Task: estimate the LAK on r2SCAN geometries result for cadmium-doped InAs (F-43m) with a dopant concentration of 6.6×10²⁰ atoms/cm³ (3.7% of the indium replaced) (ordered neutral dopants, r2SCAN+rVV10 lattice parameters of the pristine host, spin-orbit coupling neglected) (remark: not checked against measurements).
Answer: depth of the Fermi level below the VBM 0.192 eV and depth of E_F below the CB edge 0.755 eV

Task: estimate the TASK on r2SCAN geometries result for GaAs (space group F-43m) doped with Be to 1.4×10²¹ cm⁻³ (6.25% substitution of Ga) (periodic neutral impurities, r2SCAN lattice of the undoped host, spin-orbit coupling neglected) (remark: not checked against measurements).
Answer: Fermi level penetration into the valence band (rigid bands of the pure host, same hole density) 0.364 eV and density of states at the Fermi energy for a rigid-band model of the pristine host with equal hole density 6.1e+21 per eV per cm³

Q: What does HSE06 on r2SCAN geometries give for germanium-doped InP (F-43m) with a dopant concentration of 6.1×10²⁰ atoms/cm³ (3.12% of the phosphorus replaced) (ordered neutral dopants, r2SCAN+rVV10 lattice parameters of the pristine host, spin-orbit coupling neglected) (remark: not checked against measurements)?
A: The Fermi level penetration into the valence band (rigid bands of the pure host, same hole density) is 0.182 eV and the density of states at the Fermi energy for a rigid-band model of the pristine host with equal hole density is 5.1e+21 per eV per cm³.

Q: What does TASK on r2SCAN geometries give for SiGe (F-43m) with In on 1.56% of the Ge sites (3.7×10²⁰ cm⁻³) (ordered alloy, periodic array of neutral dopants, at the undoped r2SCAN lattice, no spin-orbit coupling) (remark: not checked against measurements)?
A: The depth of the Fermi level below the VBM is 0.204 eV and the depth of E_F below the CB edge is 1.220 eV.

Q: What does LAK on r2SCAN geometries give for Si₃Ge:Ga (P-4m2, [Ga] = 7.5×10²⁰ cm⁻³, 2.08% of Si sites) (ordered alloy, periodic array of neutral dopants, site beside 2 Si and 2 Ge, at the undoped r2SCAN lattice, site symmetry mm2, no spin-orbit coupling) (remark: not checked against measurements; another form is close in energy, and other methods may prefer it)?
A: The Fermi level position below the valence band maximum of the undoped host at the same hole concentration with a jellium background is 0.278 eV.

Q: What does LAK on r2SCAN geometries give for Ge (Fd-3m) with B on 1.56% of the Ge sites (6.8×10²⁰ cm⁻³) (periodic array of neutral dopants, at the undoped r2SCAN lattice, no spin-orbit coupling, conduction band edge taken at L) (remark: not checked against measurements)?
A: The Fermi level penetration into the valence band (rigid bands of the pure host, same hole density) is 0.322 eV and the density of states at the Fermi energy for a rigid-band model of the pristine host with equal hole density is 3.5e+21 per eV per cm³.

Q: What does LAK on r2SCAN geometries give for InP (F-43m) with Cd on 3.12% of the In sites (6.1×10²⁰ cm⁻³) (periodic array of neutral dopants, at the undoped r2SCAN+rVV10 lattice, no spin-orbit coupling) (remark: not checked against measurements)?
A: The Fermi level position below the valence band maximum of the undoped host at the same hole concentration with a jellium background is 0.165 eV.

Q: What does TASK on r2SCAN+rVV10 geometries give for the 2H polytype of MoS₂ (P63/mmc) with tantalum replacing 12.5% of the molybdenum (2.3×10²¹ dopant atoms per cm³) (bulk layered host at its undoped r2SCAN+rVV10 lattice constants, regularly spaced neutral dopants, without spin-orbit effects) (remark: not checked against measurements)?
A: The Fermi level position below the valence band maximum of the undoped host at the same hole concentration with a jellium background is 0.735 eV.